Calculated properties

At the optB88-vdW//r2SCAN+rVV10 level, the reaction O-[C3H9Si]* + ZrCp(NMe2)3 → O-Zr(C5H5)(NMe2)2* + [C3H9Si]NMe2 (ZrCp(NMe2)3 = (cyclopentadienyl)tris(dimethylamido)zirconium) at a full inhibitor layer of (dimethylamino)trimethylsilane (bound by SiMe3(NMe2) + H* → SiC3H9* + C2H7N; 2.5 per nm²), less one molecule per cell, on amorphous HfO2 surface with an OH density of 6.7 nm⁻² (1.19 nm² supercell) (remark: not checked against measurements; one patch of a glass that a learned potential made) shows a reaction energy (from the separated reactants to the adsorbed products) of -1.70 eV and a reaction energy (from the separated reactants to the separated products) of -0.74 eV.